Crystal & Symmetry & System & Functional & Remark & Result \\
\hline
LaYCdZn & P4mm & - & PBEsol & - & bulk modulus B_0 57 GPa \\
Ca2Zn3CdSe2Te4 & C2 & - & r2SCAN & - & average electron effective mass 0.17 m0 \\
Ge3Si & R3m & - & PET-OMAD-S (machine-learned potential) & - & volume 22 A^3/atom \\
Cd5SnS5Te & P3m1 & - & PBEsol & without LO-TO splitting & highest Γ-point phonon frequency 247 1/cm \\
Ti3W5 & Cmmm & - & LDA & - & DOS near E_F (about ±0.2 eV) 1.244 states/eV per atom \\
Fr4ZnP2 & R-3m & - & PBEsol & - & formation energy from the elements -0.3 eV atom⁻¹ \\
Ge3Ga3Sb3SeS2 & P31m & - & rVV10 & - & volume 27 A^3/atom \\
Bi2Se2IBr & Pm & - & HSE06+D3 & - & cell length a 6.671 angstrom; cell length b 4.191 angstrom; cell length c 7.439 angstrom; ρ_calc 6.249 g/cm3; ⟨d_NN⟩ 2.902 angstrom; lattice angle β of the conventional cell 90.84 deg \\
CsAgH3 & I4/mmm & - & r2SCAN & - & lowest ω_opt(Γ) (< 0 if imaginary) 49.48 1/cm \\
MnOsAl & P4/nmm & +2% uniaxial strain along [100] & N12-SX & - & DOS near E_F (about ±0.2 eV) 0.371 states/eV per atom \\
Cd2Zn3Te5 & I-4m2 & +2.4% shear strain between [100] and [001] & SOGGA & - & energy difference ΔE with respect to the unstrained lattice 1.355 meV per atom; shear stress τ 0.601 GPa \\
GaAlSSe2 & Cc & biaxially strained by -4.5% in the (001) plane, cell otherwise fixed & r2SCAN & - & energy difference ΔE with respect to the unstrained lattice 32.60 meV per atom; ⟨σ_∥⟩ (tension positive) -5.525 GPa \\
CaIrAl3 & I4mm & - & LDA & - & formation energy from the elements -0.5 eV atom⁻¹ \\
ZrVGe & I4/mmm & - & HSE06 & - & computed VBM–CBM gap 0.0 eV \\
HfZrGe2O8 & Cm & at 15 GPa & r2SCAN & - & cell length a 10.44 angstrom; cell length b 3.752 angstrom; cell length c 7.493 angstrom; ρ_calc 6.584 g/cm3; ⟨d_NN⟩ 1.868 angstrom; shortest bond length from O to its first coordination sphere 1.817 angstrom \\
Pd8Au2AlIn & P-1 & - & SG4 & - & DOS near E_F (about ±0.4 eV) 0.638 states/eV per atom \\